Calculated properties

| Formula | System | Functional | Remark | E(+1/-1) − EV, with EV of GaN [eV] |
|---|---|---|---|---|
| interstitial H near the interface of Al2O3 on GaN(0001) | 0.8 Å into the GaN from interface 2, the N face, (000-1), of GaN against Al2O3, bonded to 1 N at charge +1, bonded to 3 Al at charge -1 | HISS | one site in one model; its depth differs with its charge; the same calculation in HSE06 missed its lab check | 3.44 |